Within PBEsol, a (100) slab of RbAgHgTe2 (C2/m) (t_film = 6.9 Å) is found to have a γ_surf of 0.16 J/m^2.
A neutral Mg-on-In antisite in Mg3ZnIn2 (P4/mmm) (24-atom cell) was studied in BLYP, where its density of electronic states g(E) within roughly 0.4 eV on either side of the Fermi level equals 0.389 states/eV per atom.
Within r²SCAN+SOC, a neutral Ti vacancy in TiTaSb (I4/mmm) (30-atom cell) is found to have a density of electronic states g(E) within roughly 0.4 eV on either side of the Fermi level of 0.619 states/eV per atom.
Within HSE06, a (100) slab of Nb4WGe3 (I4/mcm) (t_film = 10.0 Å) (remark: doubtful: it includes the strain energy of another functional's geometry) is found to have a γ_surf of 2.61 J/m^2.
Pd_Zn in wurtzite ZnS (P63mc) (on 1 of 18 sublattice sites) was studied in PBEsol+DMFT, where its maximum PM-phase persistent d-shell moment equals 1.008 μ_B and its largest unscreened (instantaneous) d-shell local moment equals 1.222 μ_B.
Within LDA, Zn substituting for In in InAl2C (P63/mmc) (1 in 8) (remark: doubtful: it includes the strain energy of another functional's geometry) is found to have an energy of substitution of 0.28 eV.
Within r2SCAN, a (100) slab of Rh8Co (I4/mmm) (t_film = 8.0 Å) (remark: not the ground state) is found to have an avg. NN distance r_NN of 2.564 Å, a film thickness measured between the outermost atomic centers of 6.499 Å and a minimum interatomic distance of 2.534 Å.
Sn_In (site 6 of 7) in In7P4As2Sb (Imm2) (on 1 of 14 sublattice sites) was studied in r2SCAN, where its energy of substitution equals 1.35 eV.
Within LDA, Pb_Tl (site 1 of 2) in Tl2HgGeBr6 (R3) (on 1 of 6 sublattice sites) is found to have a calculated max. energy gap near E_F of 0.647 eV and a calculated highest occupied to lowest unoccupied eigenvalue gap of 0.000 eV.
Within r2SCAN, Va_O[0] (next to 2 Hf) in Ba3Hf2VO9 (P-3m1) (calculated in a cell of 30 atoms) is found to have an average outward relaxation of the first-neighbor shell around the defect of 0.131 Å and a displacement d_max of the most displaced host atom of 0.145 Å.
Within PBEsol, a neutral In vacancy (site 6 of 6) in In3N2P (P3m1) (36-atom cell, from the pure elements) is found to have an energy of formation of 4.55 eV.
PtPd3Ni4 (I4/mmm) was studied in HSE06, where its calculated band gap equals 0.00 eV.